Calculated properties

SiO2 (amorphous, OH surface density 4.1/nm²), etch step (*O)2SiF2 + H(g) → (*O)SiHF2 + *O• (H• breaking the Si-O back bond, from the Si side; once the site has reacted with 1 HF), site with one Si having initial d(Si–F) = 1.57, 1.58 Å and d(Si–O) = 1.60, 1.61 Å, breaking the 1.61 Å bond, cell area 1.45 nm² by r2SCAN+rVV10 (remark: not checked against measurements; one patch of a glass that a learned potential made; one site of one small amorphous model; the surface is metastable, as it has a lower form) => adsorption energy of the pre-reaction complex (negative if exothermic) -0.11 eV, ΔE_rxn (separated reactants → product, best site found) 1.57 eV